Simulation summary

When a (010) slab of marcasite-type cobalt diselenide (8.6 Å thin film) is calculated with r²SCAN, the work function Φ is 5.27 eV.

We ran PBE0 on monoclinic ordered SbScSe1.5Te1.5 in Cm, monoclinic and found that its computed energy gap is 1.44 eV.

We ran HSE on orthorhombic ordered Ba2.5Sr0.5TaN3 in Amm2, orthorhombic and found that its enthalpy of formation is -0.87 eV atom⁻¹.

When Cd substituting for In (5-fold site) in Sr3In7Ga4 in P-1 (1 in 14) is calculated with r²SCAN, the a-axis lattice constant is 4.627 Å, the length of lattice vector b is 9.058 Å, the length of lattice vector c is 9.465 Å, the average nearest-neighbor distance at the 5-coordinate dopant site is 2.825 Å and the relative change in mean atomic volume is -0.602 %.

We ran HSE12 on a neutral Te-on-Se antisite in a sheet of ZrTiSe2Te2 (36-atom cell) (remark: doubtful: this k-mesh is coarse for a metal) and found that its work function Φ is 4.97 eV.

When copper on the nickel site (CuNi) in cubic InNi4Pd in F-43m, cubic (doped with 25% copper) is calculated with r²SCAN, the electronic density of states near the Fermi level (within about 0.4 eV) is 1.038 states/eV per atom.

When cubic B6Fe3Ni20 in Fm-3m, cubic is calculated with WC, the electronic density of states near the Fermi level (within about 0.4 eV) is 0.769 states/eV per atom, the electron spin polarization in an energy window around E_F is -24.98 % and the largest local spin magnetic moment μ_spin is 3.038 Bohr magnetons.

When P substituting for Sb (site 3 of 4) in In3GaAl2Sb6 in Pmm2 (1 in 24) is calculated with GGA-PBEsol, the substitutional energy is -0.32 eV.